First-principles data

Al(CH3) adlayer on the Al/Cu-terminated (001) surface of η2-CuAl (axis setting b < c < a), cell cross-section 1.23 nm^2 by RPBE//rev-vdW-DF2 (remark: not checked against measurements; lies above a mixture of thinner and denser layers in rev-vdW-DF2) → E_form per adsorbate (mean, 4.1 nm⁻², reference states Al(s), CH4(g), H2(g)) 0.32 eV
amorphous multicomponent oxide with In, Ga and Zn cations in a mole ratio of 3:1:2, O atom (bonded to 3 Zn; to 1 Ga and 3 Zn without the defect; 3.31 Å from the defect) at interstitial H (charge -1; as a hydroxyl; nearest metals Ga at 2.3 Å, Zn at 2.6 Å, In at 2.7 Å, Ga at 2.8 Å and In at 2.8 Å) by r²SCAN (remark: not checked against measurements; a learned potential made the glass; it may ionize in a larger cell; metals trap two of the electrons, and in HSE06 such forms are almost never as stable as charge +1; without the cell's charged background, about 0.2 eV higher per unit of positive charge; with the core hole its sign may differ) → initial-state O 1s core-level shift (CLS) from the mean O binding energy in the defect-free film -0.80 eV, change in the atom's initial-state O 1s binding energy on introducing the defect -1.24 eV
a C vacancy near the interface of SiO2 on 4H-SiC(1-100), 0.2 Å into the 4H-SiC from interface 2, at a site bonded to 1 O + 3 Si by HSE06 (remark: one site in one model; one charge is only metastable; the defect moves or rebonds away from this site; includes a wider rearrangement of the stack; this method missed its lab check; includes rebonding) → E_opt(-1 → 0) above E_V of 4H-SiC 2.74 eV, ionic relaxation energy in charge state 0 after a vertical transition from charge state -1 1.32 eV, total mass-weighted displacement, 0/-1 5.6 amu^½ Å
amorphous GeSe2, reaction Se-Se + HBr → Se-Br + H-Se of one molecule with one Se-Se bond, at one 2.34 Å bond picked for a low transition state and for a low product, with the attacked Se bonded to 1 Se and 1 Ge, and the leaving Se to 1 Se and 1 Ge at an angle of 101° to the bond by r²SCAN+rVV10 (remark: not checked against measurements; a learned potential made the glass; counted from a lower form of the glass) → encounter complex energy relative to the infinitely separated molecule and glass -0.46 eV
α-cristobalite SiO2(101) with 4.9 single silanols per nm², band of the C-C stretch of CH3 bonded to C (mixed with the rock of CH3 bonded to C; the 2nd highest in wavenumber of 3 such; one mode per cell) at the reacting site after the step O-H* + Mo(NtBu)2(NMe2)2 → O-Mo(NtBu)2(NMe2)* + HNMe2, 1.6 nm² cell by rev-vdW-DF2 (remark: not checked against measurements; the product may have lower forms) → infrared intensity I_⊥ (per cell, field perpendicular to the surface plane) 0.1 km/mol
interstitial C at the coincidence interface of RuAl(110) with O-terminated α-quartz SiO2(0001), one solute atom per 1.26 nm², matched at 10:6 surface cells, rotated by 0°, SiO2 strained by 1.1% and -1% by PBEsol (remark: the same calculation in r2SCAN missed its lab check; an idealized interface, with no sites tried inside the SiO2; the partner has distorted; the interface was relaxed in a higher electronic state; the conductor would break within itself first; the fracture surfaces are metastable; the bare oxygen-rich face may have a lower form) → Rice-Wang strengthening energy per solute atom (positive = strengthening, negative = embrittling), solute remaining on the RuAl surface -0.27 eV
layered hexagonal (held flat) AlN with Si on 6.25% of the cation sites and compensating vacancies on 2.08% of the cation sites, clamped to the wurtzite phase's (0001) plane at -3% biaxial strain, one quasi-random Al44Si3N48 cell by r²SCAN+rVV10 (remark: the same calculation in HSE06 missed its lab check) → calculated bandgap energy (counting any defect levels) 4.03 eV
unpassivated β-Ga2O3 (010) surface, etch step COF2(g) → COF (on 1 Ga and 1 O) + F (on 2 Ga), with the surface's Ga-O parted (COF2 breaking its C-F bond), supercell cross-section 1.37 nm² by HSE06-D3(BJ)//r²SCAN+rVV10 (remark: the surface is metastable, as it has a lower form) → calculated E_gap (thin slab, incl. surface states, before reaction) 3.06 eV, highest occupied level of the slab relative to the vacuum level before reaction -7.21 eV, lowest unoccupied level of the slab relative to the vacuum level before reaction -4.16 eV, calculated thin-slab band gap including surface states with the products adsorbed 3.04 eV
reaction Co(Me-amd)2* → Co(CH3NC(CH3)NCH2)(Me-amd)* + H* on Co/Si-terminated CoSi(100) precovered with 14.1 Si per nm², 1.56 nm² cell, Me-amd: N,N'-dimethylacetamidinate by rev-vdW-DF2 (remark: this method missed its lab check on clean surfaces' barriers; the surface itself rearranges; the clean surface was searched harder than the layer; it binds differently on the clean surface) → TS energy shift, covered minus clean surface, gas-referenced 1.52 eV
bare TiN(100), adsorbed product of the step H2S → SH* + H* (H2S dissociates at a bond to H), coverage 0.86 per nm² by r²SCAN on r²SCAN+rVV10 geometries (remark: the product may have lower forms) → electron work function (EWF) with adsorbate 3.77 eV
porous OSG (SiCOH) with CH3/Si = 2/3 (Si27C18O45H54 cell), reaction Si-CH3 + HBr → Si-Br + CH4 of one molecule with one Si-CH3 bond, for one 1.84 Å Si–C bond selected for low product energy, attacked Si coordinated by 3 O and 1 C, leaving C by 3 H and 1 Si, at 110°, 111° and 111° to the breaking bond by transition-state theory on r²SCAN+rVV10 (remark: not checked against measurements; the glass is a bond-switching model; no tunnelling or back reaction) → log10 of the frequency factor in s⁻¹ at 25 °C, zero-point term included 11.3, log10 of the first-order rate constant in s⁻¹ at 400 °C for a molecule adjacent to the bond -1.0, log₁₀ k_eff (effective rate per bond in s⁻¹, equilibrium with 1 bar gas, 400 °C) -6.0, log10 of the frequency factor in s⁻¹ at 400 °C, zero-point term included 11.7, log10 of the first-order rate constant in s⁻¹ at 900 °C for a molecule adjacent to the bond 4.5, log₁₀ k_eff (effective rate per bond in s⁻¹, equilibrium with 1 bar gas, 900 °C) -0.9
amorphous-phase InGaZnO4, O atom (bonded to 1 In, 1 Ga and 2 Zn; 2.76 Å from the defect) at an O vacancy with one H 2.3 Å away (charge -1; as H on metal; the missing O was bonded to 3 In and 1 Ga; the metals nearest to the vacant site are In at 1.9 Å, In at 1.9 Å, Ga at 2.1 Å, In at 2.6 Å and Ga at 3.6 Å) by r²SCAN (remark: such values missed their lab check; a learned potential made the glass; it may ionize in a larger cell; metals trap two of the electrons, and in HSE06 such forms are almost never as stable as charge +1) → NQCC C_Q for ¹⁷O 1.50 MHz, quadrupolar asymmetry 0.28